Computed values

compound	space group	case	method	remark	result
GaAs	-	pair made of substitutional silicon on the arsenic site and substitutional tellurium on the arsenic site	HSE06 hybrid DFT	-	binding energy (positive if they attract) (Si_As(-1) + Te_As(+1) → Si_As–Te_As(0)) 0.29 eV
rhombohedral LaAlO3	#167	pair made of substitutional fluorine on the oxygen site and substitutional nitrogen on the oxygen site	r2SCAN meta-GGA	-	lowest energy found relative to the nearest pair (charge 0, 5.37 Å apart) 0.03 eV
(0 1 0) orthorhombic perovskite BiInO3 surface	#33	O-terminated, with O and O beneath	r2SCAN meta-GGA	-	filled surface states above valence top 0.28 eV; empty surface states below conduction bottom 0.20 eV; tensile surface stress averaged over directions 0.8 N/m
DyRh3B2	P6/mmm	(11-21) surface, ending in half a plane of Rh over DyRh2B2	r2SCAN meta-GGA	-	outer atoms move out from slab middle (Rh) -0.34 Å
BaY2O4	#62	substitutional magnesium on the yttrium site, site 4c at 0.07 0.25 0.39, in the growth that favours it most	r²SCAN with HSE06 band edges	further charges may be stable	formation energy with Fermi level in mid gap 0.67 eV
(0001) NiRh3Ga2 surface	#164	Rh-terminated, with Ga beneath	r2SCAN meta-GGA	-	work function 4.4 eV
YCr4C4	I4/m	(110) surface, ending in half a plane of Y over C	r2SCAN meta-GGA	-	tensile surface stress averaged over directions -0.7 N/m
Bi3In5S12	#12	substitutional lead on the bismuth site, site 4i at 0.45 0 0.29, in the growth that favours it most	r²SCAN with HSE06 band edges	-	formation energy with Fermi level at valence band top (charge +1) 0.81 eV; formation energy with Fermi level at valence band top (charge -1) 1.09 eV